Calculated properties

[r2SCAN meta-GGA] GaSc₂YO (P4/mmm): elastic constant (C11) = 184 GPa, elastic constant (C12) = 84.3 GPa, elastic constant (C13) = 48.1 GPa, elastic constant (C33) = 199 GPa, elastic constant (C44) = 51.1 GPa, elastic constant (C66) = 73.2 GPa
[r2SCAN meta-GGA] CuIr₂Ti₃ (Cmmm): elastic constant (C11) = 344 GPa, elastic constant (C12) = 120 GPa, elastic constant (C13) = 158 GPa, elastic constant (C22) = 344 GPa, elastic constant (C23) = 157 GPa, elastic constant (C33) = 340 GPa
[r2SCAN meta-GGA] Ag₃SiF₇ (Cm): elastic constant (C46) = -9.7 GPa
[r²SCAN+U] FeMnBi₂O₆ (P1): elastic constant (C24) = -24.3 GPa, elastic constant (C25) = 2.6 GPa, elastic constant (C26) = 12.2 GPa, elastic constant (C34) = -24.2 GPa, elastic constant (C35) = 0.3 GPa, elastic constant (C36) = 8.4 GPa
[r²SCAN+rVV10] TiAg₃Te₄ (P-43m): elastic constant (C11) = 28.4 GPa, elastic constant (C12) = 9.9 GPa, elastic constant (C44) = 0.2 GPa
[r²SCAN+rVV10] Ag₂Sr₈N (C2/m): elastic constant (C44) = 3.9 GPa, elastic constant (C55) = 12.8 GPa, elastic constant (C66) = 7.9 GPa, elastic constant (C15) = -3.9 GPa, elastic constant (C25) = -1.3 GPa, elastic constant (C35) = 2.6 GPa
[r2SCAN meta-GGA] Cu₃(PO₄)₂ (copper(II) phosphate) (R3): elastic constant (C15) = 2.3 GPa
[r²SCAN+rVV10] GaH2(BH4) (C2/c): elastic constant (C11) = 23.9 GPa, elastic constant (C12) = 5.0 GPa, elastic constant (C13) = 7.3 GPa, elastic constant (C22) = 15.3 GPa, elastic constant (C23) = 7.5 GPa, elastic constant (C33) = 20.0 GPa
[r2SCAN meta-GGA] RbCO₂N₅ (Cc): elastic constant (C11) = 30.4 GPa, elastic constant (C12) = 12.7 GPa, elastic constant (C13) = 10.4 GPa, elastic constant (C22) = 21.6 GPa, elastic constant (C23) = 11.7 GPa, elastic constant (C33) = 19.4 GPa
[r2SCAN meta-GGA] Au₂Eu (Imma): elastic constant (C44) = 22.1 GPa, elastic constant (C55) = 21.0 GPa, elastic constant (C66) = 21.5 GPa
[r²SCAN+U] Co3MnO8 (P63mc): elastic constant (C11) = 313 GPa, elastic constant (C12) = 106 GPa, elastic constant (C13) = 98.3 GPa, elastic constant (C33) = 228 GPa, elastic constant (C44) = 83.7 GPa
[r²SCAN+rVV10] C₁₂H₁₀BrCuN₆ (P-1): elastic constant (C45) = -2.5 GPa, elastic constant (C46) = -1.1 GPa, elastic constant (C56) = 1.1 GPa